ordered Hf0.5Zr0.5O2 (Pmmn), (1 0 0) surface plane, 5.3 Å film by GGA-PBE (remark: doubtful: it includes the strain energy of another functional's geometry) => surface energy 1.73 J/m2
PbTe (lead monotelluride) (Fm-3m), (1 1 0) surface plane, 4.5 Å film by RPBE (remark: doubtful: it includes the strain energy of another functional's geometry) => surface energy 0.11 J/m2
AlN (aluminium nitride) (F-43m), (1 1 0) surface plane, 10.8 Å film by r²SCAN => surface energy 2.55 J/m2
AlSnN2Br (I-4m2), (1 0 0) surface plane, 3.7 Å film by DFT-LDA (remark: doubtful: it includes the strain energy of another functional's geometry) => surface energy 0.51 J/m2
orthorhombic lanthanum lutetium oxide, (1 0 0) surface plane, 5.9 Å film by GGA-PBE (remark: doubtful: it includes the strain energy of another functional's geometry) => surface energy 1.00 J/m2
Sc2AlN3 (I4/mmm), (1 1 0) surface plane, 6.6 Å film by GGA-PBE => surface energy 1.00 J/m2
B20 manganese silicide, (0 0 1) surface plane, 9.0 Å film by GGA-PBEsol (remark: doubtful: it includes the strain energy of another functional's geometry) => surface energy 2.54 J/m2
BaMg2Pb2 (P4/nmm), (1 0 0) surface plane, 7.4 Å film by SevenNet-0 (machine-learned potential) => surface energy 0.38 J/m2
Zr2N (P42/mnm), (1 0 0) surface plane, 8.1 Å film by SevenNet-0 (machine-learned potential) => surface energy 1.69 J/m2
HfZr5N6 (C2/m), (0 1 0) surface plane, 9.6 Å film by PET-OMAD-S (machine-learned potential) => surface energy 2.76 J/m2
rock-salt NaCl (Fm-3m), (001) surface, 14.0 Å film by PET-MAD-S 1.6 (machine-learned potential) => surface energy 0.20 J/m2; vs expt.: surface energy 0.3 J/m² ((001) face, extrapolated to 0 K, cleavage or contact angle)
TiSi (titanium monosilicide) (Cmmm), (1 0 0) surface plane, 7.2 Å film by PET-OMAD-S (machine-learned potential) => surface energy 1.64 J/m2
AgCuSn (I4/mmm), (0 0 1) surface plane, 12.8 Å film by GGA-PBEsol (remark: doubtful: it includes the strain energy of another functional's geometry) => surface energy 0.60 J/m2
o-hafnium dioxide (Pca21), (1 0 0) surface plane, 10.5 Å film by PET-MAD-S 1.6 (machine-learned potential) => surface energy 1.52 J/m2
InGaS3 (Cm), (010) surface, 7.7 Å film by MACE-MPA-0 (machine-learned potential) => surface energy 0.25 J/m2
MnNiAl2 (P4/mmm), (110) surface, 9.9 Å film by DFT-LDA (remark: doubtful: it includes the strain energy of another functional's geometry) => surface energy 2.20 J/m2
Cu3Au-type PdAu3, (1 1 1) surface plane, 4.7 Å film by GGA-PBE (remark: doubtful: the reference from which the result counts may be unsound) => surface energy 0.92 J/m2
θ-aluminium oxide (C2/m), (1 0 0) surface plane, 22.9 Å film by SevenNet-l3i5 (machine-learned potential) => surface energy 0.64 J/m2; vs expt.: Al2O3 (phase not stated): mean surface energy 0.905 J/m² (face)
HfTi2N3 (I4/mmm), (1 1 0) surface plane, 4.3 Å film by PET-OMAD-S (machine-learned potential) => surface energy 1.38 J/m2
Pt3Cu (Pmmm), (1 1 0) surface plane, 6.8 Å film by WC (remark: doubtful: it includes the strain energy of another functional's geometry) => surface energy 2.04 J/m2
ordered Hf0.5Zr0.5N (P-6m2), (11-20) surface plane, 9.4 Å film by optB88-vdW (remark: doubtful: it includes the strain energy of another functional's geometry) => surface energy 2.82 J/m2
AgCuNiSn (F-43m), (1 1 0) surface plane, 8.7 Å film by GGA-PBE (remark: doubtful: it includes the strain energy of another functional's geometry) => surface energy 0.66 J/m2
corundum-type indium sesquioxide, (0001) surface plane, 4.9 Å film by revPBE+D3(BJ) (remark: doubtful: it includes the strain energy of another functional's geometry) => surface energy 1.52 J/m2
ReSTe (F-43m), (0 0 1) surface plane, 15.3 Å film by PBE+rVV10L (remark: doubtful: it includes the strain energy of another functional's geometry) => surface energy 0.72 J/m2